Computed values

| formula | space group | system | method | remark | result |
|---|---|---|---|---|---|
| Ti2SiGe | P2/m, No. 10 | - | DFT-PBE | - | minimum distance from Si to its nearest neighbors 2.603 Å; maximum distance from Si to its first-shell neighbors 2.917 Å |
| Ge2Sb2SeTe4 | Cm | +1.6% biaxial strain in the (001) plane | MACE-MPA-0 (machine-learned potential) | - | elastic strain energy 2.496 meV/atom; ⟨σ∥⟩ (tension positive) 0.690 GPa |
| AuVO2 | R-3m, No. 166 | - | DFT-PBE | - | atomic volume 16.1 A^3/atom |
| SbBiSe2Te | R3m, No. 160 | - | PBE+D3(BJ) | - | formation enthalpy -0.28 eV/atom |
| Hf2N2S | P-3m1, No. 164 | - | DFT-PBE | - | formation enthalpy -1.76 eV/atom |
| Ga5AlP4As2 | Cm | -4.5% biaxial strain in the (100) plane | DFT (r2SCAN) | - | calculated direct band gap 1.650 eV |
| Al4P3As | Amm2, No. 38 | - | DFT-PBEsol | - | conduction-band effective mass 0.30 m0 |
| Li3SbNi2O6 | C2/c, No. 15 | - | DFT-PBE | - | conduction-band effective mass 0.60 m0 |
| CdZnHg2Te4 | P-42m, No. 111 | under uniaxial strain of +2% in the [001] direction | DFT-PBEsol | without LO-TO splitting | ω_max(Γ) 168 cm^-1 |
| thortveitite-type Zn2P2O7 | - | 3 GPa | DFT (r2SCAN) | - | hole conductivity effective mass (directional harmonic mean) 1.335 m0 |
| Rb2PtC2 | P-3m1, No. 164 | - | GW (G0W0 from PBE) | - | calculated direct band gap 1.561 eV |
| In2SeS | P-6m2, No. 187 | - | PBE+D4 | - | atomic volume 27.6 A^3/atom |
| Pb2Si4CGe5 | P3m1, No. 156 | - | r²SCAN+rVV10 | - | unit-cell parameter a 3.455 Å; unit-cell edge length c 25.05 Å; volumetric mass density 5.785 g/cm^3; ⟨dNN⟩ 2.373 Å; minimum distance from Pb to its nearest neighbors 2.459 Å; maximum distance from Pb to its first-shell neighbors 3.455 Å |
| In2NAs | P-4m2, No. 115 | with the lattice vectors of In2NP | DFT (LDA) | doubtful | density of states within about 0.2 eV of the Fermi energy 0.135 states/eV per atom |
| Pd6GeSi2 | P-6, No. 174 | under uniaxial strain of +1% in the [0001] direction | PBE+SOC | doubtful: the k-mesh, or the interpolation on it, may be too coarse | density of states within about 0.2 eV of the Fermi energy 0.217 states/eV per atom |
| TiCoNiSi6 | Imm2, No. 44 | - | DFT-PBEsol | - | volumetric mass density 4.514 g/cm^3; ⟨dNN⟩ 2.354 Å; unit-cell parameter a 3.697 Å; b-axis length 6.519 Å; unit-cell edge length c 10.20 Å; average distance from the Ti site to its 8 nearest neighbors 2.607 Å |
| SnSiO4 | P2, No. 3 | under uniaxial strain of +1% in the [010] direction | DFT-PBEsol | - | atomic volume 14.1 A^3/atom |
| AlBAsSb | R3m, No. 160 | (0001) biaxial strain, ε = +0.75% | PET-OMat-S (machine-learned potential) | doubtful: it relaxed to a cell whose proportions differ from the given one's by over 8% | atomic volume 21.0 A^3/atom |
| VCuNi | Imm2, No. 44 | - | PET-OMat-S (machine-learned potential) | without LO-TO splitting | ω_max(Γ) 273 cm^-1 |
| SnS2 | - | sheet, -1.6% uniaxial strain along a shortest lattice vector | DFT-PBEsol | - | conduction band minimum below the vacuum level 5.22 eV |
| TiSnS2Se2 | Pm, No. 6 | - | PBE+D3(BJ) | - | atomic volume 22.3 A^3/atom |
| Mg3S2Se | I-4m2 | - | HSE06@PBE | - | calculated direct band gap 3.960 eV |
| ScAlSi2O7 | C2, No. 5 | - | DFT-PBE | - | Debye temperature from elastic constants 711.7 K |
| Cd2SSe | P3m1, No. 156 | under uniaxial strain of +3% in the [0001] direction | PBE+D3(BJ) | - | atomic volume 26.9 A^3/atom |
| Si3SnC2 | P321, No. 150 | - | hybrid DFT (HSE06) | - | calculated band gap Eg 1.51 eV |
| Cd2Hg2SeTe3 | R3m, No. 160 | (0001) plane strained biaxially by +1.5%, remaining dimensions unchanged | PET-MAD-S 1.6+D3(BJ) (machine-learned potential) | - | elastic strain energy 4.299 meV/atom; ⟨σ∥⟩ (tension positive) 1.331 GPa |
| InBSF4 | F-43m, No. 216 | - | DFT-PBE | - | volumetric mass density 4.111 g/cm^3; ⟨dNN⟩ 1.863 Å; unit-cell parameter a 7.228 Å; average distance from the S site to its 20 nearest neighbors 3.036 Å |
| CsCl-type NdCd | - | (110) biaxial strain, ε = +1% | SevenNet-l3i5 (machine-learned potential) | - | atomic volume 29.2 A^3/atom |
| MgY2C2 | P-6m2, No. 187 | - | DFT-PBE | - | calculated band gap Eg 0.00 eV |
| WMoO6 | P4mm, No. 99 | - | PET-OMat-S (machine-learned potential) | - | atomic volume 14.3 A^3/atom |
| MoVTi2Se8 | P2/m, No. 10 | with the lattice vectors of MoVSn2Se8 | rev-vdW-DF2 | - | ⟨dNN⟩ 2.578 Å; average distance from the Ti site to its 6 nearest neighbors 2.619 Å |
| θ-TaN | P-6m2 | -1% biaxial strain in the (0001) plane | DFT-PBEsol | - | perpendicular strain ε⊥ along the (0001) normal 0.391 % |